Computed values

When triclinic BiSbAsP [P1] is calculated with HSE06, the calculated band gap is 0.00 eV.

We ran LDA on a (001)-oriented surface of tetragonal RuGeSi [P4/nmm] (film thickness 16.1 Å) and found that its calculated band gap is 0.00 eV.

We ran MS-B86bl on a (010)-oriented surface of monoclinic InGa3AlP5 [Cm] (film thickness 5.9 Å) and found that its calculated band gap is 0.78 eV.

When the (0001) surface of Pd3Te2 [R32] (10.6 Å film) is calculated with HISS, the calculated band gap is 0.00 eV.